Calculated properties

Crystal; Symmetry; Functional; Result
C8H24O12Si8; R-3; r2SCAN+rVV10; "average second-order on-site IFC of H atoms 217 N/m; average second-order on-site IFC of Si atoms 706 N/m; average second-order on-site IFC of C atoms 745 N/m; average second-order on-site IFC of O atoms 386 N/m"
ZnMn2GeO6; R3; r2SCAN+U; "average second-order on-site IFC of Zn atoms 134 N/m; average second-order on-site IFC of Mn atoms 310 N/m; average second-order on-site IFC of Ge atoms 397 N/m; average second-order on-site IFC of O atoms 220 N/m"
orthorhombic ditungsten carbide; -; r2SCAN meta-GGA; "average second-order on-site IFC of W atoms 280 N/m; average second-order on-site IFC of C atoms 315 N/m"
Hf6O; R-3; r2SCAN meta-GGA; "average second-order on-site IFC of Hf atoms 169 N/m; average second-order on-site IFC of O atoms 155 N/m"
KNdTe4; P4/nbm; r2SCAN+rVV10; "average second-order on-site IFC of K atoms 27 N/m; average second-order on-site IFC of Nd atoms 105 N/m; average second-order on-site IFC of Te atoms 82 N/m"
W2Co21B6; Fm-3m; r2SCAN meta-GGA; "average second-order on-site IFC of W atoms 223 N/m; average second-order on-site IFC of Co atoms 209 N/m; average second-order on-site IFC of B atoms 187 N/m"
ScIn3S6; R3; r2SCAN meta-GGA; "average second-order on-site IFC of Sc atoms 122 N/m; average second-order on-site IFC of In atoms 113 N/m; average second-order on-site IFC of S atoms 114 N/m"
MnPtF6; R-3; r2SCAN+U; "average second-order on-site IFC of Mn atoms 161 N/m; average second-order on-site IFC of Pt atoms 819 N/m; average second-order on-site IFC of F atoms 148 N/m"
boron thiophosphate (BPS4); I222; r2SCAN+rVV10; "average second-order on-site IFC of B atoms 246 N/m; average second-order on-site IFC of P atoms 402 N/m; average second-order on-site IFC of S atoms 194 N/m"
CaRhF6; R-3; r2SCAN meta-GGA; "average second-order on-site IFC of Ca atoms 125 N/m; average second-order on-site IFC of Rh atoms 769 N/m; average second-order on-site IFC of F atoms 125 N/m"
RbCr(SO4)2; P-3; r2SCAN+U; "average second-order on-site IFC of Rb atoms 32 N/m; average second-order on-site IFC of Cr atoms 368 N/m; average second-order on-site IFC of S atoms 1224 N/m; average second-order on-site IFC of O atoms 376 N/m"
Er2O2(CN2); P-3m1; r2SCAN meta-GGA; "average second-order on-site IFC of Er atoms 262 N/m; average second-order on-site IFC of C atoms 875 N/m; average second-order on-site IFC of O atoms 215 N/m; average second-order on-site IFC of N atoms 494 N/m"
TmCrO4; I4122; r2SCAN+U; "average second-order on-site IFC of Tm atoms 206 N/m; average second-order on-site IFC of Cr atoms 736 N/m; average second-order on-site IFC of O atoms 238 N/m"
ZrSiTe4; Cmc2_1; r2SCAN+rVV10; "average second-order on-site IFC of Zr atoms 179 N/m; average second-order on-site IFC of Si atoms 134 N/m; average second-order on-site IFC of Te atoms 104 N/m"
galenobismutite (PbBi2S4); -; r2SCAN+rVV10; "average second-order on-site IFC of Pb atoms 48 N/m; average second-order on-site IFC of Bi atoms 89 N/m; average second-order on-site IFC of S atoms 76 N/m"
herbertsmithite (Cu3Zn(OH)6Cl2); -; r2SCAN meta-GGA; "average second-order on-site IFC of Cu atoms 204 N/m; average second-order on-site IFC of Zn atoms 140 N/m; average second-order on-site IFC of O atoms 392 N/m; average second-order on-site IFC of H atoms 254 N/m; average second-order on-site IFC of Cl atoms 52 N/m"